Calculated properties

DFT (PBEsol) gives SnGeTe3S (space group P1, #1) (remark: doubtful: the cell and its end members may not have kept one structure) a ΔE_mix vs. I-4 SnGeS4 and I-4 SnGeTe4 of 3.955 meV atom⁻¹.